Within HSE06-D3(BJ)//r²SCAN+rVV10, the reaction GaBr* + 2 F* → Ga vacancy + GaF2Br(g) at a top Ga atom (originally bonded to 5 F) on 5-coordinated surface site of GaF3 (01-12) (surface area of 2.01 nm² per cell) (remark: not checked against measurements; a state may be metastable) is found to have a desorption energy of the etching product of 3.92 eV.
Within HISS, the oxygen vacancy (V_O) close to the interface of indium-terminated InAs(001) with Al2O3 (1.1 Å into the amorphous Al2O3 from interface 2, the lower cation-terminated (001) face of InAs against Al2O3, at a site bonded to 2 Al + 1 In) (remark: one site in one model; not converged with the cell's size; a lower structure may be missing; the same calculation in HSE06 missed its lab check) is found to have a U_eff (q = +1) of -0.61 eV.
Within PBEsol ΔSCF on HSE06 geometries, an added F atom (bonded to 2 Hf at 2.13 to 2.19 Å with an angle of 102°; 0.9 Å into the amorphous HfO2 from the interface) at an O vacancy with added 2 F (charge 0; 0.3 Å into the amorphous HfO2 from the interface) in a stack of amorphous InGa3Zn2O8 with an amorphous HfO2 overlayer (remark: atoms' shifts narrowly missed their lab check; one small model of the interface) is found to have a core-level F 1s binding energy (on a scale that puts the mean O 1s line of the amorphous HfO2 at 531 eV, calibrated to one measured line of each element) of 685.28 eV.
Within HSE06-D3(BJ)//r²SCAN+rVV10, the ligand transfer F* + Si(CH3)4 → CH3* + SiF(CH3)3, which hands CH3 to a top Hf atom (originally bonded to 6 F) on amorphous-state HfOF2 (surface area of 1.39 nm² per cell) (remark: r2SCAN+rVV10 missed its lab check on barriers; a higher saddle may lie on the way; one site of one small amorphous model; the barrier may be largely the molecule's release from another site) is found to have an intrinsic activation energy (relative to the adsorbed reactant) of 2.12 eV, an energy of the transition state relative to the isolated reactants of 1.26 eV, an activation energy of the reverse reaction, measured from the adsorbed products of 1.31 eV and an overall energy barrier, desorption included (largest energy rise from any state to any later state) of 2.12 eV.
The reaction Si-N + HCl → Si-Cl + H-N of one molecule with one Si-N bond in amorphous Si4O5N2 (lowest found in a search over such bonds) was studied in PBE0-D3(BJ) on r²SCAN+rVV10 geometries (remark: barely checked against measurements; a learned potential made the glass; probably about 0.2 eV too low, to judge by coupled cluster on molecules; the attacked bond doesn't fully break), where its transition-state energy relative to the gas-phase molecule and pristine glass equals -0.37 eV.
Within harmonic transition-state theory on RPBE//rev-vdW-DF2, the reaction Al(CH3CH(CH2)CH3)(iPr-amd)* → Al(iPr-amd)* + CH3CH(CH2)CH3* on Al/Cu-terminated η2-CuAl(001) (axes b < c < a) (iPr-amd: N,N'-diisopropylacetamidinate) is found to have a log10 of the rate constant of the forward reaction in s⁻¹ at 200 °C of 13.0, a log10 of the rate constant of the forward reaction in s⁻¹ at 300 °C of 13.1, a log10 of the rate constant of the forward reaction in s⁻¹ at 400 °C of 13.1 and a log10 of the reverse reaction rate per site in s⁻¹ at unit coverages and 300 °C of 10.7.
Within r²SCAN ΔSCF on r²SCAN+rVV10 geometries, a Cl atom (bonded to Ta, and to Ti of the surface) of intact adsorbed TaCl5 on TiN(111) slab capped by a complete O plane in place of the next N plane, with one O–H bond per three capping O atoms (areal coverage of 1.08 per square nanometer) (remark: not checked against measurements; an idealized termination; a bond of the surface opens) is found to have a ΔE_B(Cl 2p3/2) + Φ(adsorbate-free surface), relative to the average over 5 Cl bonded to Ta in gaseous TaCl5 of -2.90 eV, an initial-state part of the Cl 2p3/2 shift (relative to Cl bonded to Ta in gaseous TaCl5, a mean over 5 such atoms, after adding the adsorbate-free surface's work function) of -0.90 eV and a final-state (screening) part of the Cl 2p3/2 shift (relative to Cl bonded to Ta in gaseous TaCl5, a mean over 5 such atoms, after adding the adsorbate-free surface's work function) of -2.00 eV.
Vanadium replacing Zr in monoclinic zirconia (charge +2, spin 1/2, about C1 symmetry, nucleus: O with 4 Zr at 2.15 to 2.30 Å, 2.54 Å from the atom with the most spin) was studied in r²SCAN on HSE06 geometries (remark: a lower, rearranged state exists; in a test radical the isotropic part was over 25% off the all-electron value), where its ¹⁷O isotropic hyperfine coupling constant equals -5.60 MHz and its ¹⁷O dipolar hyperfine coupling T (A∥ = a_iso + 2T) equals -4.32 MHz.